## Zn5SeTe4 in I-4
DFT-r2SCAN results
harmonic mean of the directional hole effective masses: 0.239 m_e

## NaAlP2Se3S3 in P1
rVV10 results
harmonic mean of the directional hole effective masses: 1.095 m_e
Voigt–Reuss–Hill shear modulus: 15.14 GPa
polycrystalline Young's modulus (Hill): 38.50 GPa
highest Γ-point phonon frequency of the simulation cell: 506.1 1/cm
alloy formation enthalpy from the C2 parent compounds NaAlP$_2$Se$_6$ and NaAlP$_2$S$_6$: 5.852 meV per atom
Voigt-Reuss-Hill Poisson ratio ν$_{VRH}$: 0.272

## Hf2PtSSe5 in P3m1
rVV10 results
remark: doubtful: the gap is so narrow that the bands may be inverted
harmonic mean of the directional hole effective masses: 0.567 m_e

## Cs$_2$AgI in No. 123
DFT (LDA) results
harmonic mean of the directional hole effective masses: 0.393 m_e

## ordered ZnSe$_{0.25}$Te$_{0.75}$ in No. 156
PBEsol+SOC results
remark: doubtful: the gap is so narrow that the bands may be inverted
harmonic mean of the directional hole effective masses: 0.123 m_e

## SrCaSnO4 in Pmc21
DFT-PBEsol results
remark: doubtful
harmonic mean of the directional hole effective masses: 2.553 m_e

## ordered Sn$_{0.25}$Ge$_{0.25}$Si$_{0.5}$O$_2$ in No. 65
DFT-r2SCAN results
harmonic mean of the directional hole effective masses: 1.354 m_e

## BaSbO$_3$ in No. 2
DFT-HSE06 results
remark: doubtful
harmonic mean of the directional hole effective masses: 0.602 m_e